LDA run on Co2PdGeSi2 in No. 123 finished: density of states within about 0.2 eV of the Fermi level = 0.750 states/eV per atom, spin polarisation near the Fermi level = -32.57 %, largest spin moment on one atom = 0.338 μB
r2SCAN run on Nb2Mo2CN3 in P3m1, at 3 GPa finished: density of states within about 0.2 eV of the Fermi level = 0.366 states/eV per atom
MS-PBEl run on Sc2Ni4AlSi3 in No. 115, strained +1.12% in shear between [110] and [001] finished: density of states within about 0.2 eV of the Fermi level = 0.557 states/eV per atom
HSE12 run on Mn2Fe3Co2 in No. 8 finished: density of states within about 0.2 eV of the Fermi level = 0.218 states/eV per atom, spin polarisation near the Fermi level = -15.66 %, largest spin moment on one atom = 3.674 μB
r²SCAN+rVV10 run on Pd3InSn2 in No. 99 finished: density of states within about 0.2 eV of the Fermi level = 0.246 states/eV per atom
v2-sregTM run on ordered Ti2Sn0.5Si0.5C in No. 187, uniaxial [11-20] strain of -0.5% finished: density of states within about 0.2 eV of the Fermi level = 0.407 states/eV per atom
LDA run on Hf4C2AsSe in No. 187 finished: density of states within about 0.2 eV of the Fermi level = 0.332 states/eV per atom
rev-vdW-DF2 run on VMo2Se4Te2 in No. 156, at the lattice parameters of NbMo2Se4Te2 finished: density of states within about 0.2 eV of the Fermi level = 0.332 states/eV per atom, spin polarisation near the Fermi level = -29.53 %, largest spin moment on one atom = 0.885 μB
r2SCAN run on ordered LaP0.2Sb0.8 in No. 139, (001) plane strained biaxially by +2.4% finished: density of states within about 0.2 eV of the Fermi level = 0.065 states/eV per atom, energy relative to the unstrained cell = 16.30 meV/atom, mean in-plane stress, positive in tension = 3.038 GPa
r2SCAN run on Cu3Tl2SeS in No. 160 finished: density of states within about 0.2 eV of the Fermi level = 0.241 states/eV per atom, shear modulus (Hill average) = 15.89 GPa, Young's modulus (Hill average) = 40.93 GPa, elastic constant C11 = 52.91 GPa, elastic constant C12 = 24.63 GPa, elastic constant C13 = 20.66 GPa
r2SCAN run on SrPtPb in No. 194 finished: density of states within about 0.2 eV of the Fermi level = 0.462 states/eV per atom, energy relative to the P213 structure = -5.81 meV/atom
TM run on ordered Ta3W0.5Mo0.5 in No. 139, (110) plane strained biaxially by +1% finished: density of states within about 0.2 eV of the Fermi level = 1.111 states/eV per atom
OFR2 run on InAlAsSb in P4/mmm finished: density of states within about 0.2 eV of the Fermi level = 0.552 states/eV per atom, mean Fermi velocity = 6.937 10⁵ m/s
AM05 run on VRuCoAl in No. 99 finished: density of states within about 0.2 eV of the Fermi level = 0.894 states/eV per atom, mean Fermi velocity = 1.695 10⁵ m/s, spin polarisation near the Fermi level = 34.42 %, largest spin moment on one atom = 0.593 μB
LDA run on ordered InP0.25Sb0.75 in No. 160, uniaxial [0001] strain of -2.25% finished: density of states within about 0.2 eV of the Fermi level = 0.061 states/eV per atom
PBEsol+SOC run on Hf2Co2Cu in No. 127 finished: density of states within about 0.2 eV of the Fermi level = 0.926 states/eV per atom
SCAN+rVV10 run on Ti2VSi2 in No. 127 finished: density of states within about 0.2 eV of the Fermi level = 0.490 states/eV per atom
rVV10 run on HfRh4In2Si in No. 123 finished: density of states within about 0.2 eV of the Fermi level = 0.501 states/eV per atom
MS0 run on Zr2TaGe6 in No. 21 finished: density of states within about 0.2 eV of the Fermi level = 0.298 states/eV per atom
PBEsol run on Sn5C4Si in Cm finished: density of states within about 0.2 eV of the Fermi level = 0.155 states/eV per atom
OFR2 run on Au in R-3m finished: density of states within about 0.2 eV of the Fermi level = 0.287 states/eV per atom, mean Fermi velocity = 12.95 10⁵ m/s
PBEsol run on La2Ru2GaSi in No. 99, at the lattice parameters of La2Ru2SnSi finished: density of states within about 0.2 eV of the Fermi level = 0.834 states/eV per atom
v2-sregTM run on ordered CdSnS0.5Te1.5 in No. 99, at the lattice parameters of Pb2Sn2STe3 finished: density of states within about 0.2 eV of the Fermi level = 0.207 states/eV per atom
optB88-vdW run on Ge3Si2C in Cm, at 12 GPa finished: density of states within about 0.2 eV of the Fermi level = 0.089 states/eV per atom
PBEsol+D3(BJ) run on CdMgSTe in I-4m2, at 2 GPa finished: density of states within about 0.2 eV of the Fermi level = 0.115 states/eV per atom
PBEsol run on TaSi3C4 in No. 160 finished: density of states within about 0.2 eV of the Fermi level = 0.334 states/eV per atom
PBEsol run on CuB2GeO6 in No. 148 finished: density of states within about 0.2 eV of the Fermi level = 0.476 states/eV per atom, spin polarisation near the Fermi level = -100 %, largest spin moment on one atom = 0.677 μB
WC run on Y2FeO4 in No. 139, under 6 GPa pressure finished: density of states within about 0.2 eV of the Fermi level = 0.277 states/eV per atom, spin polarisation near the Fermi level = -58.84 %, largest spin moment on one atom = 2.299 μB
LDA (VWN) run on simple cubic Bi in Pm-3m finished: density of states within about 0.2 eV of the Fermi level = 0.559 states/eV per atom, mean Fermi velocity = 16.61 10⁵ m/s
LDA run on Ag3Cu2NiSn2 in No. 160, under 8 GPa pressure finished: density of states within about 0.2 eV of the Fermi level = 0.302 states/eV per atom
r2SCAN run on Hf3Zn5 in No. 47 finished: density of states within about 0.2 eV of the Fermi level = 0.579 states/eV per atom
r2SCAN run on Al3AsSeS2 in No. 8 finished: density of states within about 0.2 eV of the Fermi level = 0.384 states/eV per atom